Simulation summary

With PBEsol, we obtain for ordered Mg₀.₂₅Zn₀.₇₅O in Pmm2 ((001) plane strained biaxially by -3%, remaining dimensions unchanged) (remark: without LO-TO splitting) a highest zone-center phonon of 607 cm-1.
With PBEsol, we obtain for an isolated sheet of C (uniaxial strain of -2% in the sheet plane, transverse to the shortest primitive vector) (remark: doubtful: the k-mesh, or the interpolation on it, may be too coarse; without LO-TO splitting) a highest zone-center phonon of 1640 cm-1.